Simulation summary

Compound	Symmetry	System	Method	Remark	Result
wurtzite Al0.67Sc0.33N(0001) thin-film capacitor with its top and bottom Pd(110) electrodes shorted together	-	8-cation-layer monodomain film, zigzag-chain ordering of the minority cation, abrupt interfaces, face-centered cubic palladium strained to match	LDA on r2SCAN+rVV10 geometries	the same calculation in HSE06 missed its lab check; the electrode is strained by up to 5.6%; an electrode reconstructed	electron SBH at the interface on the tail side of the polarization vector 1.83 eV; electron injection barrier at the electrode to which the polarization points 1.12 eV; Φp (P pointing away from the interface) 0.67 eV; hole barrier Φh at the interface with positive bound polarization charge 1.38 eV
Si-Si bond-breaking attack of OH⁻(aq) on the SiF3-SiH(SiH3)2 cluster model of silicon	-	1 M etchant, 3 more waters treated explicitly, associative channel	ωB97M-V/C-PCM//B3LYP-D4	this method missed its lab check	overall free-energy barrier ΔG‡ (25 °C, largest climb from the reactants or any earlier minimum) 54.8 kJ mol⁻¹; log10 of the per-bond transition state theory rate in s⁻¹ at 25 °C in 1 M etchant 3.2
Re_4 on α-Al2O3(0001) with 15.3 μ-OH per nm² (hydroxylated surface)	-	no chemical reaction with the support	rev-vdW-DF2	the same calculation in r2SCAN+rVV10 missed its lab check; the flat form isn't level	relative energy of the upright or heaped isomer with respect to the flat-lying isomer -0.24 eV
hexagonal La2O3	P-3m1	Al on La's site next to N on O's site, charge 0, spin 1/2, on the O site with 6 La at a mean 2.73 Å, about Cs symmetry, nucleus: O with 1 Al at 1.80 Å and 3 La at 2.55 to 2.66 Å, 3.2 Å from the atom with the most spin, mean of 2 alike	HSE06	this charge is never the stable one	principal component of A(¹⁷O) with the smallest absolute value -1.40 MHz; principal component of A(¹⁷O) with the second-largest magnitude -1.52 MHz; oxygen-17 hyperfine interaction tensor eigenvalue farthest from zero -10.3 MHz; core correction A1c to the ¹⁷O Fermi-contact hyperfine coupling 2.31 MHz
bare (10-10) face of AlN	-	Zr atom (in C9H17N2Zr; bonded to 2 N and 5 C, and to 2 N and Al of the surface) of reacted ZrCp(NMe2)3 (split into C9H17N2Zr (on Al and N) and C2H6N (on Al)), coverage 0.59 × 10¹⁴ cm⁻²	HSE06 ΔSCF on r2SCAN+rVV10 geometries	not checked against measurements; other products may be lower; less sure, as electrons probably drifted into a level that the hole pulls down; less sure for a transition metal in a compound	Zr 3d5/2 core-level binding-energy shift relative to Zr bonded to 3 N and 5 C in gaseous ZrCp(NMe2)3 1.36 eV
a perfect crystal of hcp Ru	-	pulled normal to (10-15) at 0 K with the lateral lattice held and no shear, in its smallest cell, which allows no slip, tension positive	RPBE	-	tensile stress at 0% strain -0.2 GPa; tensile stress at 3% strain 15.5 GPa; tensile stress at 6% strain 27.3 GPa; tensile stress at 9% strain 35.7 GPa; tensile stress at 12% strain 37.7 GPa; tensile stress at 12.75% strain 36.3 GPa
Mo(110)/m-HfO2(010)/Mo(110) MIM structure with 5.6 added oxygen atoms per nm²	-	O atom (bonded to 2 Hf at 2.02 to 2.06 Å and 1 Mg at 2.06 Å; bonded to the added Mg; 4.5 Å into the monoclinic HfO2(010) from the electrode's outer plane) at Mg on Hf's site (3.2 Å into the monoclinic HfO2(010) from the electrode's outer plane) in a stack	LAK ΔSCF on r2SCAN geometries	atoms' shifts narrowly missed their lab check; one small model of the interface	defect-induced shift in the O 1s binding energy of the same atom -0.53 eV
Co/Si-terminated CoSi(100) with F in a subsurface interstitial position	-	F coverage 5.1 atoms/nm² (4 per cell), most weakly bound atom at its most stable site 2.15–4.3 Å below the surface, the rest staying adsorbed	rev-vdW-DF2	metastable, as a structure with a displaced host atom lies lower	F z-coordinate relative to the top atoms of the clean slab (positive towards vacuum) -3.53 Å; distance between F and the closest Si atom 1.76 Å; distance between F and the closest Co atom 1.93 Å; r(F···F) to the closest other F in the layer 5.98 Å; q_Bader(F) -0.89 e